Simulation summary

Formula & Space group & System & Functional & Remark & Result & observed \\
\hline
cubic CsGeBr3 & Pm-3m & - & AM05 & - & average electron effective mass 0.10 mₑ & - \\
TiAl$_3$O$_6$ & No. 146 & (0001)-plane biaxial strain: +0.75% & PBEsol & - & density of states within about 0.2 eV of the Fermi energy 0.491 states/eV per atom; DOS spin polarization near E$_F$ 100 %; maximum spin magnetic moment on a single atom 0.771 μB; ΔE vs. the undeformed cell 1.467 meV per atom; average of the two in-plane principal stresses (tension taken as positive) 3.639 GPa & - \\
CdP$_2$ & No. 33 & - & PBE+D3(BJ) & - & average electron effective mass 0.54 mₑ & - \\
Ti$_3$V$_3$Al$_2$C$_4$ & No. 164 & - & r²SCAN & - & average volume per atom 11.7 Å^3/atom & - \\
MgZnSn$_2$O$_6$ & No. 146 & (0001)-plane biaxial strain: +1.5% & rigid-ion Morse (force field) & - & ΔE vs. the undeformed cell 5.356 meV per atom; average of the two in-plane principal stresses (tension taken as positive) 4.963 GPa & - \\
tetragonal GeBiSbTe4 & No. 119 & - & PBE & - & unit-cell parameter a 6.181 Å; cell parameter along the c axis 12.15 Å; mass per unit volume 6.535 g/cm^3; mean NN distance 3.049 Å & - \\
Ge$_7$Si & No. 156 & - & PBEsol & - & average volume per atom 22.5 Å^3/atom & - \\
Nb$_3$CoNi$_4$Si$_4$ & No. 6 & - & PBEsol & - & average Nb-site bond length (first coordination sphere) 2.831 Å & - \\
Hf2ZrMoN4 & Pmm2 & - & r²SCAN & doubtful: it includes the strain energy of another functional's geometry & heat of formation -1.59 eV/atom & - \\
TaMoS4 & Pm & +1.2% biaxial strain in the (001) plane & PBE+D3(BJ) & - & density of states within about 0.2 eV of the Fermi energy 0.433 states/eV per atom; ΔE vs. the undeformed cell 3.787 meV per atom; average of the two in-plane principal stresses (tension taken as positive) 3.042 GPa & - \\
Ni & Fm-3m & - & EAM (force field) & - & bulk modulus B 180 GPa & bulk modulus 176 GPa (polycrystal, annealed, commercial purity) \\
Sc$_2$NbCo$_5$B$_2$ & No. 127 & - & PBE & - & heat of formation -0.48 eV/atom & - \\